Computed values

1. TiIrSi2 (space group P21/m), (010) surface, 4.0 Å film: DFT-r2SCAN density of states within about 0.2 eV of the Fermi energy 0.495 states/eV per atom
2. indium nitride (InN), (110)-cut slab, slab thickness of about 11 Å: DFT-PBE ionisation energy 5.22 eV
3. BaHfNi4Al6 (space group P6/mmm), point defect Co_{Ni} (site 1 of 2), substituted fraction x = 1/12: PET-OMat-S (machine-learned potential) energy of substitution 0.65 eV
4. PdPtGe2 (space group Pmn21), (100) surface, 3.6 Å film: DFT-PBEsol average nearest-neighbour interatomic distance 2.516 Å, film thickness measured between the outermost atomic centers 2.775 Å, minimum atomic pair distance r_min 2.516 Å
5. corundum-type indium oxide(0001) surface (space group R-3c), film thickness 4.8 Å: SevenNet-0+D3(BJ) (machine-learned potential) γ_surf 1.31 J m⁻²
6. LuSH (space group P4/nmm), neutral point defect H_{i}, pure-element reservoirs, 24-atom supercell: DFT-PBE (remark: doubtful: the cell, or its vacuum, may be too small for this result) ΔEf 2.00 eV
7. HfZrCN(11-20) surface (space group R3m), film thickness 9.7 Å: PET-OMAD-S (machine-learned potential) γ_surf 3.27 J m⁻²
8. InGaAlN3(010) surface (space group Cm), film thickness 9.7 Å: DFT-PBEsol average nearest-neighbour interatomic distance 1.908 Å, film thickness measured between the outermost atomic centers 8.318 Å, minimum atomic pair distance r_min 1.795 Å
9. PdSeS(100) surface (space group Pca21), film thickness 5.7 Å: DFT-PBE (remark: doubtful: it includes the strain energy of another functional's geometry) γ_surf 0.62 J m⁻²
10. C14 Laves phase TiFe2 (space group P63/mmc), point defect Mn_{Ti}, 8.33% Mn substitution: DFT-PBE (remark: doubtful) density of states within about 0.4 eV of the Fermi energy 1.106 states/eV per atom, spin polarization around the Fermi energy -5.32 %, total spin magnetic moment of the cell 35.68 Bohr magnetons, highest spin magnetic moment among all atomic sites 3.265 Bohr magnetons
11. cupric oxide (CuO) (space group P42/mmc), (101)-oriented surface, film thickness 10.1 Å: rev-vdW-DF2 density of states within about 0.2 eV of the Fermi energy 0.566 states/eV per atom
12. Bi2TiWO8 (space group C2), neutral point defect V_{Bi} (site 1 of 2), pure-element reservoirs, 24-atom supercell: DFT (LDA) (remark: doubtful: it includes the strain energy of another functional's geometry) ΔEf 7.22 eV
13. silicon (Si), (001)-oriented surface, H-terminated 8.2 Å slab: DFT-r2SCAN E_surf with the bulk solid and H2 molecules as reference states 0.519 J m⁻²
14. AlInN2 (space group P4/mmm): PBE+D3 atomic volume 10.8 Å3/atom
15. Bi2O2ClBr (space group P21/m), freestanding sheet, 1-layer-thick film: PBE+D3(BJ) cleavage energy Ecl 0.36 J m⁻²
16. WGeSi(110) surface (space group I4mm), film thickness 9.3 Å: r²SCAN+D3(BJ)-ATM vacuum work function 4.34 eV
17. strontiofluorite (strontium fluoride), (111)-oriented surface, film thickness 6.6 Å: WC (remark: doubtful: it includes the strain energy of another functional's geometry) γ_surf 0.36 J m⁻² [experiment: surface energy = 0.43 J/m² (single crystal, (111) face, cleavage)]
18. GeSi2(010) surface (space group Imm2), H-terminated 5.9 Å slab: DFT-PBE ionisation energy 4.87 eV
19. Li2ZrTeO6 (space group R3), neutral point defect V_{Zr}, simulation box of 40 atoms: DFT-r2SCAN mean outward displacement of first-shell atoms from the defect site 0.058 Å, largest displacement of a host atom 2.414 Å
20. Ga2SbP (space group P-4m2): DFT-PBE (remark: doubtful: it includes the strain energy of another functional's geometry) mixing energy relative to GaSb and GaP in the F-43m structure 66.03 meV atom⁻¹
21. Al4TeSeS2 (space group P3m1), Cl substituting for S (site 1 of 2), 1 in 8: DFT (LDA) (remark: doubtful: it includes the strain energy of another functional's geometry) energy of substitution 0.73 eV
22. Th2Ga (space group I4/mcm): DFT-r2SCAN E_form -0.42 eV/atom
23. BaCo2As2 (space group I4/mmm): WC density of states within about 0.2 eV of the Fermi energy 0.871 states/eV per atom, spin polarization around the Fermi energy 26.71 %, highest spin magnetic moment among all atomic sites 0.335 Bohr magnetons
24. calcite-type gallium borate, point defect Si_{Ga}, substituted fraction x = 1/8: DFT (LDA) (remark: doubtful: it includes the strain energy of another functional's geometry) energy of substitution 0.82 eV
25. Cd2PI(11-20) surface (space group P3m1), film thickness 8.7 Å: PET-MAD-S 1.6 (machine-learned potential) γ_surf 0.27 J m⁻²
26. RhAl3(11-20) surface (space group P-6m2), film thickness 4.4 Å: DFT-PBEsol density of states within about 0.2 eV of the Fermi energy 0.562 states/eV per atom
27. ScNbS2Se2 (space group C2/m), freestanding sheet, 1-layer-thick film: vdW-DF-C09 theoretical bandgap energy 0.00 eV
28. Ge3Si3C2 (space group P3m1), neutral Si vacancy (site 1 of 3), 32-atom cell: GFN1-xTB (tight binding) density of states within about 0.4 eV of the Fermi energy 0.191 states/eV per atom
29. In2AlGaO6 (space group R3): DFT-r2SCAN (remark: doubtful) hole conductivity effective mass (directional harmonic mean) 1.876 m0
30. PbHgS2 (space group R3m), Cu substituting for Hg, 1 in 7: rev-vdW-DF2 lattice constant a 4.054 Å, lattice constant c 22.48 Å, mean distance between the dopant and its 4 nearest neighbours 2.316 Å, ΔV_atom/V_atom -1.956 %
31. rhombohedral bismuth(11-20) surface, film thickness 13.8 Å: r²SCAN+D3(BJ)-ATM density of states within about 0.2 eV of the Fermi energy 0.239 states/eV per atom
32. ScCdAlO4 (space group R3m), neutral point defect Cd_{Sc}, simulation box of 28 atoms: DFT-PBEsol mean outward displacement of first-shell atoms from the defect site 0.118 Å, largest displacement of a host atom 0.163 Å